Relaxed structures from a DFT study of Na on Cd's site at the Cd core of the 30° Shockley partial in CdTe (F-43m)

They can include metastable forms and reference structures, such as a clean host or a free molecule. Learned potentials proposed many of the starting structures, and made any amorphous part.

The defect in the dipole's cell (Cd287NaTe288, charge -1), relaxed in r2SCAN:
576
Lattice="24.8616 -22.7179 1.0841 23.4425 22.7179 -1.3517 0 0 18.5481" pbc="T T T"
Cd 33.17 11.885 -0.677
Te 30.516 10.88 -0.55
Cd 17.086 11.751 -0.551
Te 17.121 14.612 -0.551
Te 19.813 7.054 -0.487
Te 27.888 7.088 -0.45
Cd 30.556 8.048 -0.506
Te 22.477 10.843 -0.485
Cd 25.156 11.798 -0.483
Te 25.171 14.639 -0.462
Cd 19.811 15.553 -0.47
Cd 27.851 15.609 -0.504
Cd 27.951 4.256 -0.352
Cd 22.49 7.997 -0.443
Te 19.876 18.404 -0.387
Te 27.895 18.444 -0.421
Cd 22.57 19.373 -0.371
Te 30.884 -0.501 -0.122
Cd 17.45 0.371 -0.054
Cd 25.52 0.468 -0.134
Cd 33.496 0.54 -0.112
Te 20.357 -4.255 0.128
Cd 23.016 -3.314 0.061
Cd 31.108 -3.337 0.113
Te 36.624 -4.211 0.207
Te 17.765 -8.042 0.345
Cd 36.599 -7.091 0.324
Cd 15.046 -3.249 0.343
Cd 12.418 -7.077 0.611
Cd 39.346 -3.412 0.604
Te 9.733 -8.018 0.725
Te 12.4 -4.28 0.687
Cd 7.134 -3.281 0.847
Te 39.642 -0.557 0.909
Te 47.586 -0.5 0.854
Cd 44.938 0.469 0.916
Te 7.232 -0.448 0.963
Cd 4.597 0.501 1.086
Cd 39.982 4.349 1.245
Te 4.874 3.334 1.325
Cd 7.596 4.253 1.337
Te 37.351 3.425 1.436
Te 7.655 7.106 1.441
Te 39.922 7.162 1.419
Cd 37.249 0.707 1.453
Te 13.12 3.176 1.617
Cd 10.373 7.976 1.554
Te 34.521 10.972 1.627
Cd 13.068 11.783 1.642
Te 15.762 7.033 1.736
Cd 34.558 8.158 1.675
Cd 15.778 4.165 1.786
Te 31.915 7.101 1.792
Cd 18.442 7.97 1.824
Te 18.443 10.829 1.775
Te 26.507 10.862 1.832
Cd 21.125 11.772 1.831
Cd 29.182 11.826 1.778
Te 21.153 14.621 1.848
Te 29.181 14.659 1.806
Te 21.264 3.299 1.938
Te 23.861 7.077 1.881
Cd 26.536 8.023 1.871
Cd 23.837 15.58 1.86
Te 23.893 18.422 1.94
Cd 26.58 19.399 1.905
Cd 13.601 0.303 1.99
Te 29.297 3.293 1.966
Cd 23.93 4.237 1.975
Cd 31.95 4.265 1.957
Te 26.873 -0.493 2.193
Te 34.878 -0.493 2.207
Cd 21.512 0.471 2.176
Cd 29.523 0.474 2.184
Te 18.875 -0.488 2.259
Cd 24.395 -18.448 2.442
Te 24.382 -4.26 2.383
Te 32.498 -4.273 2.441
Cd 27.051 -3.325 2.375
Te 21.713 -19.421 2.515
Te 24.471 -15.61 2.527
Cd 27.157 -14.661 2.5
Te 27.178 -11.818 2.524
Cd 29.864 -10.889 2.54
Te 21.785 -8.032 2.542
Te 29.853 -8.04 2.495
Cd 24.454 -7.093 2.484
Cd 19.01 -3.311 2.453
Cd 35.183 -3.344 2.483
Cd 19.15 -14.629 2.622
Te 35.245 -11.873 2.622
Cd 21.821 -10.861 2.566
Cd 32.541 -7.13 2.55
Te 16.373 -4.286 2.627
Te 19.15 -11.806 2.663
Te 37.943 -8.062 2.656
Cd 16.422 -7.097 2.671
Cd 13.769 -10.851 2.851
Te 13.755 -8.036 2.911
Cd 40.643 -7.173 2.854
Te 40.701 -4.313 2.931
Cd 43.406 -3.364 3.016
Cd 11.124 -3.28 3.034
Cd 8.411 -7.074 3.058
Te 8.439 -4.254 3.146
Te 43.587 -0.516 3.223
Cd 40.973 0.533 3.244
Te 11.189 -0.474 3.325
Cd 8.579 0.533 3.263
Te 3.266 -0.476 3.397
Cd 0.618 0.479 3.448
Te 41.158 3.331 3.618
Te 8.951 3.344 3.662
Cd 38.537 8.148 3.738
Cd 11.72 4.175 3.865
Na 35.957 4.336 3.863
Te 11.701 7.043 3.897
Te 35.903 7.258 3.936
Te 14.406 10.825 3.976
Cd 33.186 11.876 3.97
Te 17.212 3.278 4.148
Cd 14.398 7.95 4.051
Cd 30.568 8.044 4.112
Te 30.526 10.879 4.087
Cd 17.092 11.755 4.092
Te 17.125 14.615 4.094
Cd 27.853 15.611 4.131
Cd 19.88 4.218 4.247
Te 19.818 7.066 4.156
Te 27.896 7.085 4.187
Cd 22.496 8.003 4.195
Te 22.48 10.848 4.152
Cd 25.16 11.8 4.151
Te 25.173 14.64 4.174
Cd 19.815 15.556 4.168
Te 19.877 18.406 4.247
Te 27.897 18.445 4.212
Te 25.3 3.297 4.304
Te 33.245 3.305 4.26
Cd 27.96 4.25 4.282
Cd 22.573 19.372 4.267
Te 14.906 -0.505 4.501
Te 22.874 -0.481 4.504
Te 30.852 -0.546 4.509
Cd 25.525 0.47 4.501
Cd 33.442 0.546 4.507
Cd 17.527 0.467 4.582
Cd 28.411 -18.444 4.732
Te 28.41 -4.281 4.705
Cd 31.09 -3.372 4.745
Cd 23.029 -3.31 4.699
Te 25.716 -19.405 4.751
Cd 20.397 -18.444 4.839
Te 28.491 -15.6 4.816
Cd 31.191 -14.675 4.849
Cd 25.828 -10.882 4.842
Te 25.802 -8.043 4.807
Cd 28.48 -7.12 4.807
Te 20.374 -4.257 4.771
Te 36.618 -4.212 4.837
Te 20.465 -15.613 4.93
Cd 23.141 -14.657 4.85
Te 23.151 -11.822 4.883
Te 31.214 -11.822 4.862
Cd 33.916 -10.922 4.942
Te 33.916 -8.054 4.878
Cd 20.441 -7.081 4.865
Cd 15.029 -3.285 4.945
Cd 17.82 -10.847 4.992
Te 17.78 -8.031 4.985
Cd 36.597 -7.091 4.957
Te 15.145 -11.755 5.151
Cd 12.42 -7.086 5.249
Cd 39.331 -3.388 5.244
Te 12.396 -4.279 5.348
Te 9.735 -8.022 5.368
Cd 7.138 -3.285 5.476
Te 39.599 -0.525 5.549
Te 47.585 -0.502 5.492
Te 7.249 -0.45 5.587
Cd 44.937 0.467 5.551
Cd 4.611 0.502 5.72
Cd 12.493 0.298 5.825
Te 4.885 3.334 5.96
Cd 7.612 4.247 5.994
Cd 39.902 4.353 5.986
Te 39.916 7.168 6.027
Te 7.661 7.102 6.087
Te 13.035 3.166 6.184
Cd 10.383 7.957 6.237
Cd 34.557 8.153 6.217
Cd 37.252 0.732 6.302
Te 34.522 10.969 6.293
Cd 13.064 11.791 6.28
Te 37.268 3.443 6.358
Cd 15.745 4.07 6.443
Te 15.739 6.968 6.377
Te 31.911 7.113 6.434
Te 18.435 10.808 6.414
Cd 29.181 11.824 6.406
Te 29.178 14.656 6.442
Cd 31.901 4.277 6.505
Te 23.865 7.078 6.517
Cd 18.41 7.944 6.464
Cd 26.538 8.023 6.5
Te 26.507 10.861 6.467
Cd 21.116 11.762 6.468
Te 21.151 14.614 6.485
Cd 23.835 15.575 6.496
Cd 26.583 19.397 6.542
Te 21.271 3.297 6.581
Te 29.269 3.288 6.63
Cd 23.936 4.238 6.612
Te 23.896 18.419 6.577
Te 26.868 -0.496 6.833
Te 34.851 -0.522 6.828
Cd 21.522 0.467 6.811
Cd 29.521 0.467 6.807
Te 18.885 -0.481 6.892
Te 24.382 -4.261 7.026
Cd 27.05 -3.327 7.014
Te 21.717 -19.423 7.139
Cd 24.396 -18.447 7.072
Cd 27.154 -14.661 7.136
Te 29.849 -8.043 7.132
Cd 24.453 -7.095 7.124
Te 32.49 -4.28 7.079
Cd 35.178 -3.367 7.12
Cd 18.994 -3.31 7.074
Te 24.47 -15.61 7.162
Te 27.175 -11.818 7.16
Cd 21.819 -10.864 7.208
Cd 29.862 -10.89 7.176
Te 21.784 -8.034 7.185
Cd 32.537 -7.135 7.184
Cd 19.151 -14.634 7.257
Te 35.247 -11.884 7.272
Te 19.149 -11.81 7.305
Te 37.942 -8.054 7.293
Cd 16.421 -7.083 7.301
Te 16.36 -4.276 7.259
Cd 13.767 -10.849 7.476
Cd 40.64 -7.16 7.491
Te 13.757 -8.034 7.553
Te 40.697 -4.297 7.566
Cd 8.406 -7.075 7.696
Cd 43.408 -3.367 7.651
Cd 11.086 -3.219 7.666
Te 8.424 -4.258 7.785
Te 43.595 -0.521 7.862
Cd 8.646 0.426 7.902
Cd 40.981 0.519 7.86
Te 3.271 -0.477 8.027
Cd 0.622 0.479 8.082
Te 11.235 -0.486 8.156
Te 8.934 3.281 8.31
Te 41.221 3.316 8.26
Cd 38.572 8.101 8.354
Cd 11.706 4.03 8.524
Cd 35.863 4.411 8.593
Te 11.711 6.948 8.55
Te 35.884 7.215 8.559
Te 14.401 10.815 8.607
Cd 33.171 11.886 8.613
Cd 14.38 7.939 8.673
Cd 30.551 8.056 8.736
Te 30.514 10.887 8.728
Cd 17.086 11.753 8.724
Te 17.121 14.615 8.726
Te 17.199 3.226 8.792
Te 33.278 3.327 8.845
Te 19.813 7.053 8.787
Te 27.886 7.09 8.827
Cd 22.49 7.996 8.828
Te 22.478 10.842 8.787
Cd 25.157 11.797 8.785
Te 25.173 14.638 8.81
Cd 19.813 15.553 8.802
Cd 27.852 15.609 8.766
Cd 19.852 4.201 8.876
Cd 27.937 4.258 8.936
Te 19.878 18.404 8.883
Te 27.896 18.443 8.851
Cd 22.574 19.371 8.901
Te 14.866 -0.558 8.965
Te 25.287 3.294 8.95
Te 22.868 -0.485 9.148
Te 30.876 -0.506 9.146
Cd 25.52 0.465 9.14
Cd 33.492 0.526 9.127
Cd 17.45 0.37 9.221
Te 28.425 -4.265 9.342
Cd 23.015 -3.316 9.336
Te 25.715 -19.405 9.384
Cd 28.41 -18.445 9.363
Te 25.811 -8.036 9.445
Cd 28.489 -7.107 9.445
Te 20.357 -4.257 9.403
Cd 31.104 -3.341 9.38
Cd 20.449 -18.435 9.476
Te 28.487 -15.6 9.452
Cd 23.15 -14.652 9.487
Cd 31.183 -14.669 9.482
Te 23.158 -11.817 9.522
Te 31.213 -11.816 9.499
Cd 25.835 -10.874 9.48
Te 33.915 -8.041 9.515
Cd 20.426 -7.083 9.503
Te 36.617 -4.211 9.477
Te 20.473 -15.607 9.566
Cd 17.792 -10.864 9.624
Cd 33.91 -10.905 9.573
Te 17.765 -8.043 9.618
Cd 36.6 -7.092 9.598
Cd 15.046 -3.25 9.618
Te 15.117 -11.797 9.783
Cd 12.418 -7.077 9.887
Cd 39.325 -3.374 9.878
Te 9.733 -8.018 10.01
Te 12.401 -4.279 9.964
Cd 7.135 -3.281 10.12
Te 47.59 -0.502 10.127
Te 39.585 -0.499 10.176
Te 7.234 -0.448 10.236
Cd 44.943 0.469 10.186
Cd 4.599 0.501 10.358
Te 4.877 3.334 10.596
Cd 7.599 4.253 10.61
Cd 39.952 4.373 10.571
Te 7.657 7.107 10.716
Te 39.92 7.177 10.67
Cd 37.228 0.78 10.837
Cd 10.374 7.978 10.829
Te 13.119 3.175 10.891
Te 37.252 3.527 10.917
Cd 34.537 8.132 10.883
Te 34.526 10.946 10.915
Cd 13.07 11.787 10.917
Te 15.762 7.032 11.01
Te 18.443 10.828 11.048
Cd 29.172 11.832 11.049
Cd 15.776 4.164 11.059
Cd 31.937 4.294 11.149
Te 31.896 7.118 11.064
Cd 18.442 7.969 11.097
Cd 26.528 8.029 11.14
Te 26.5 10.866 11.107
Cd 21.125 11.771 11.103
Te 21.154 14.621 11.12
Te 29.177 14.663 11.082
Cd 23.838 15.578 11.132
Te 21.258 3.296 11.216
Te 23.857 7.078 11.156
Te 23.896 18.42 11.213
Cd 26.582 19.398 11.178
Cd 13.6 0.302 11.265
Te 29.305 3.295 11.252
Cd 23.921 4.238 11.255
Cd 29.528 0.472 11.45
Te 18.874 -0.491 11.534
Te 26.878 -0.49 11.469
Te 34.869 -0.494 11.474
Cd 21.51 0.468 11.451
Cd 27.053 -3.323 11.65
Cd 24.413 -18.444 11.714
Te 24.385 -4.258 11.659
Te 32.498 -4.262 11.716
Cd 19.008 -3.316 11.728
Te 21.734 -19.423 11.786
Te 24.474 -15.607 11.801
Cd 27.16 -14.657 11.775
Te 27.18 -11.814 11.799
Cd 21.817 -10.861 11.842
Cd 29.866 -10.884 11.815
Te 21.784 -8.032 11.817
Te 29.854 -8.034 11.77
Cd 24.454 -7.092 11.76
Cd 32.542 -7.122 11.825
Cd 35.187 -3.356 11.759
Cd 19.164 -14.625 11.891
Te 35.247 -11.87 11.898
Te 19.143 -11.804 11.937
Te 37.945 -8.056 11.931
Cd 16.419 -7.104 11.945
Te 16.371 -4.292 11.902
Cd 13.771 -10.86 12.114
Cd 40.642 -7.155 12.123
Te 13.753 -8.046 12.186
Te 40.696 -4.288 12.195
Cd 8.407 -7.07 12.335
Cd 43.411 -3.367 12.286
Cd 11.124 -3.28 12.309
Te 8.437 -4.251 12.423
Te 43.591 -0.519 12.493
Cd 8.579 0.533 12.537
Cd 40.977 0.518 12.502
Te 11.189 -0.474 12.6
Te 3.271 -0.477 12.67
Cd 0.624 0.479 12.72
Te 8.95 3.344 12.937
Te 41.192 3.32 12.878
Cd 38.585 8.109 13.009
Cd 11.72 4.174 13.139
Cd 35.841 4.438 13.217
Te 11.702 7.043 13.171
Te 35.89 7.232 13.206
Te 14.407 10.826 13.25
Cd 33.178 11.873 13.242
Cd 14.399 7.95 13.325
Te 17.208 3.276 13.422
Te 19.815 7.066 13.43
Cd 30.546 8.059 13.386
Te 22.476 10.849 13.427
Te 30.516 10.887 13.362
Cd 17.092 11.758 13.362
Cd 25.154 11.803 13.427
Te 17.125 14.618 13.358
Te 25.17 14.642 13.45
Cd 19.817 15.554 13.44
Cd 27.849 15.612 13.407
Te 33.277 3.33 13.485
Cd 19.875 4.218 13.523
Te 27.885 7.089 13.461
Cd 22.492 8.004 13.47
Te 19.881 18.404 13.517
Te 27.895 18.446 13.488
Cd 22.576 19.369 13.539
Te 25.301 3.298 13.58
Cd 27.957 4.257 13.562
Te 14.904 -0.509 13.776
Te 22.876 -0.483 13.779
Te 30.883 -0.501 13.787
Cd 25.525 0.47 13.776
Cd 33.497 0.528 13.786
Cd 17.525 0.465 13.856
Te 25.729 -19.406 14.023
Cd 28.421 -18.441 14.005
Te 20.371 -4.265 14.045
Te 28.427 -4.26 13.979
Cd 23.026 -3.313 13.974
Cd 31.107 -3.338 14.021
Cd 20.43 -18.436 14.103
Te 28.494 -15.597 14.09
Cd 23.148 -14.652 14.124
Cd 31.194 -14.672 14.123
Te 31.217 -11.818 14.136
Cd 25.832 -10.873 14.116
Te 25.81 -8.033 14.081
Cd 20.432 -7.09 14.14
Cd 28.488 -7.103 14.082
Te 36.619 -4.209 14.115
Te 20.468 -15.607 14.203
Te 23.154 -11.816 14.157
Cd 33.917 -10.917 14.216
Te 33.917 -8.047 14.152
Cd 36.599 -7.092 14.233
Cd 15.027 -3.289 14.219
Cd 17.799 -10.867 14.267
Te 17.771 -8.049 14.259
Te 15.119 -11.793 14.425
Cd 12.419 -7.092 14.523
Cd 39.328 -3.379 14.515
Te 9.734 -8.027 14.642
Te 12.395 -4.284 14.622
Cd 7.135 -3.282 14.751
Te 39.594 -0.506 14.817
Te 47.591 -0.504 14.763
Cd 44.945 0.466 14.819
Te 7.248 -0.448 14.862
Cd 4.61 0.503 14.995
Cd 12.493 0.298 15.1
Te 4.885 3.335 15.238
Cd 39.958 4.377 15.215
Cd 7.613 4.247 15.269
Te 39.924 7.179 15.32
Te 7.661 7.102 15.361
Cd 37.237 0.778 15.465
Te 13.034 3.165 15.458
Te 37.256 3.527 15.489
Cd 10.383 7.957 15.511
Cd 34.538 8.134 15.55
Te 34.527 10.947 15.551
Cd 13.065 11.79 15.555
Cd 15.743 4.069 15.718
Te 15.738 6.968 15.651
Te 31.896 7.119 15.703
Cd 18.409 7.945 15.738
Te 18.433 10.809 15.686
Te 26.5 10.864 15.742
Cd 21.114 11.763 15.744
Cd 29.173 11.826 15.688
Te 29.175 14.657 15.717
Cd 31.939 4.296 15.813
Te 23.861 7.079 15.792
Cd 26.533 8.028 15.78
Te 21.149 14.615 15.76
Cd 23.833 15.576 15.773
Cd 26.581 19.398 15.818
Te 21.269 3.296 15.855
Te 29.307 3.296 15.886
Cd 23.932 4.239 15.887
Te 23.893 18.42 15.853
Te 26.877 -0.489 16.107
Te 34.88 -0.489 16.121
Cd 21.521 0.467 16.084
Cd 29.528 0.473 16.095
Te 18.884 -0.484 16.166
Cd 24.417 -18.442 16.342
Te 24.387 -4.256 16.299
Cd 18.993 -3.313 16.347
Cd 27.055 -3.321 16.289
Te 21.74 -19.424 16.4
Te 24.474 -15.606 16.436
Cd 27.158 -14.655 16.409
Te 27.18 -11.812 16.433
Cd 29.866 -10.881 16.449
Te 29.856 -8.032 16.405
Cd 24.455 -7.091 16.398
Te 32.502 -4.257 16.354
Cd 35.194 -3.354 16.401
Cd 19.168 -14.625 16.535
Te 35.248 -11.884 16.545
Cd 21.819 -10.859 16.481
Te 21.785 -8.031 16.459
Cd 32.543 -7.117 16.457
Te 16.358 -4.281 16.532
Te 19.145 -11.804 16.58
Te 37.943 -8.055 16.568
Cd 16.419 -7.088 16.576
Cd 13.772 -10.858 16.761
Te 13.756 -8.044 16.825
Cd 40.644 -7.166 16.758
Te 40.704 -4.303 16.823
Cd 43.416 -3.371 16.924
Cd 11.085 -3.22 16.938
Cd 8.402 -7.072 16.967
Te 8.422 -4.256 17.058
Te 43.607 -0.526 17.127
Cd 40.989 0.5 17.149
Cd 8.646 0.426 17.177
Te 3.27 -0.476 17.302
Te 11.235 -0.488 17.43
Cd 0.621 0.48 17.357
Te 41.244 3.303 17.477
Te 8.933 3.281 17.586
Cd 38.578 8.099 17.669
Cd 11.705 4.03 17.799
Cd 35.867 4.416 17.834
Te 11.71 6.947 17.824
Te 35.887 7.219 17.855
Cd 14.38 7.938 17.948
Te 14.401 10.813 17.881
Te 17.199 3.227 18.066
Te 33.284 3.34 18.135
Te 14.866 -0.557 18.237
Te 25.297 3.296 18.215
Cd 19.852 4.202 18.15
Te 22.869 -0.483 18.42
Cd 28.408 -18.445 18.64
Te 28.429 -4.262 18.616
Te 25.712 -19.404 18.664
Cd 20.469 -18.435 18.729
Te 28.487 -15.6 18.725
Te 25.813 -8.034 18.717
Cd 28.491 -7.104 18.719
Te 20.474 -15.607 18.844
Cd 23.151 -14.651 18.762
Cd 31.183 -14.669 18.755
Te 23.16 -11.816 18.793
Te 31.212 -11.816 18.771
Cd 25.837 -10.873 18.753
Cd 33.91 -10.904 18.845
Te 33.915 -8.041 18.786
Cd 20.426 -7.081 18.777
Cd 17.793 -10.862 18.907
Te 15.119 -11.798 19.067
